With DFT-PBE, we obtain for VMoN2 (space group P-6m2) a ρ_calc of 7.721 g cm⁻³, an average nearest-neighbor distance ⟨d_NN⟩ of 2.111 Å, an a of 2.819 Å, a unit-cell parameter c of 5.465 Å and a mean bond length between the V site and its 6 nearest neighbours of 2.096 Å.